Simulation summary

Calculations on K2CuGaCl6 (space group Fm-3m) with HSE yield a calculated E_gap of 1.12 eV. With PBEsol, harmonic, we obtain for HfFe4P2 (space group P4_2/mnm, tetragonal) a softest optical mode frequency at q = 0 in GGA-PBEsol (negative if unstable) of 93 cm^-1, a highest zone-centre vibrational frequency in PBEsol neglecting LO–TO splitting of 459 cm^-1, a lowest phonon frequency at cell-doubling q-points (PBEsol, negative if imaginary) of 78 cm^-1, a PBEsol frequency of the most unstable phonon mode (negative, or 0 if no mode is unstable) of 0 cm^-1, a PBEsol highest phonon frequency ω_max of 459 cm^-1 and a ⟨ωph⟩ from PBEsol of 264 cm^-1. With GGA-PBE, we obtain for BaMnF4 (space group Cmc2_1, orthorhombic) a maximum on-site magnetic moment of 4.11 μB, a net magnetization of 0.00 T and a lowest energy among non-FM spin configurations, referenced to FM of -38 meV per magnetic atom. Measurements on it find an ordered moment of 4.8 μB (for Mn, neutron diffraction). With GGA-PBE, we obtain for BiTh3N3 (space group P63mc) a net magnetic moment μ of 0.00 Bohr magnetons per atom. With GGA-PBEsol, we obtain for bismuthinite (Bi2S3) (space group Pnma) a calculated E_gap of 1.21 eV. Measurements on it find a band gap of 1.3 eV (298 K). Calculations on Sr2Ca2Fe4O11 (space group C2, monoclinic) with r2SCAN+U yield a heat of formation of -2.28 eV atom⁻¹. Calculations on NaCuFe2S4 (space group I-42m, tetragonal) with r²SCAN yield a crystallographic density Dx of 3.38 g/cm^3 and a cohesive energy per atom of 3.94 eV atom⁻¹. With r2SCAN+rVV10, we obtain for BaFe2S3 (space group Amm2, orthorhombic) (species: O2) an exothermicity of the O2 uptake reaction of 5.09 eV per molecule and a gravimetric O2 uptake in the first step of 10.3 %.